Simulation summary

Formula, Symmetry, Method, Atomic volume [A^3/atom]
Nb2RhAl3, P63/mmc, MS1, 15
Y3CuAl5, P-62m, GGA-PBEsol, 20
Na2AlScTeSe3, C2/m, HSE06, 24
Ca4Ag2AuBi, R-3m, HSE06, 27
TaRuCo2, I4/mmm, r²SCAN, 13
Al5As4Sb, Imm2, GGA-PBEsol, 24
Cr2SnSi3, C2, GGA-PBEsol, 13
AgLiCdSiSe3S, P1, r²SCAN, 24
TiCoSi, C2/m, HSE06, 14
Zr3Ni4Si4, Immm, SG4, 14
Hf2AgPdCu2, I4/mmm, GGA-PBEsol, 16
Mg4ZnSSe4, P1, GGA-PBEsol, 25
Sc6As2PSb3, C2/m, r²SCAN, 23
Ag2Cu3Al8, Cmmm, r2SCAN+SOC, 16
Y2Au2SiGe, Cm, SCAN+rVV10, 20
Ti8Mn2CoRh5, I4/mmm, PET-OMat-S (machine-learned potential), 14